{"formula": "SnTe", "case": "2D form", "xc": "HSE06@PBE", "CBM depth below vacuum [eV]": 3.1}
{"formula": "W2Se3S", "case": "2D form", "xc": "PBEsol", "remark": "doubtful", "CBM depth below vacuum [eV]": 3.4}
{"formula": "ZrTiSnSe6", "case": "2D form", "xc": "LDA", "remark": "doubtful", "CBM depth below vacuum [eV]": 5.5}
{"formula": "GeSSe", "case": "2D form", "xc": "PBE", "remark": "doubtful", "CBM depth below vacuum [eV]": 5.9}
{"formula": "Mg2SnSe6Te", "case": "sheet", "xc": "r2SCAN+D3(BJ)", "CBM depth below vacuum [eV]": 4.7}
{"formula": "Sb2S3", "case": "2D form", "xc": "PBE", "CBM depth below vacuum [eV]": 5.2}
{"formula": "MoTe2", "case": "2D form", "xc": "LDA", "CBM depth below vacuum [eV]": 3.9}
{"formula": "BiSbN2F2", "case": "2D form", "xc": "r2SCAN+rVV10", "CBM depth below vacuum [eV]": 4.4}